With isotropic Eliashberg theory in PBEsol, we obtain for AgHf2Re (P4/mmm, no. 123) a superconducting critical temperature T_c from the isotropic Eliashberg equations of 0.4 K.
Calculations on BeRh2 (I4/mmm, no. 139) with r2SCAN yield a magnetic moment per atom of 0.00 μ_B/atom.
Calculations on MgRh2Al (Fm-3m) with PBEsol yield an E_form of -0.81 eV/atom.
With linear response in PBEsol, we obtain for Al2GaLa2Sn (Imm2, no. 44) an electron-phonon coupling strength of 0.43.
Calculations on O4Pb2Si (Cm, no. 8) with r2SCAN yield a calculated smallest valence-to-conduction band separation at the same k-point of 3.42 eV.
With PBEsol with the coupling to phonons, we obtain for Be2GeLi3Si (R3m, no. 160) a γ of 5.36 mJ/(mol K²).
With isotropic Eliashberg theory in PBEsol, we obtain for MoSi2-type PdTi2 a superconducting critical temperature T_c from the isotropic Eliashberg equations of 0.0 K.
Calculations on B2Rh3Sr (P6/mmm, no. 191) with r2SCAN yield a magnetic moment per atom of 0.00 μ_B/atom.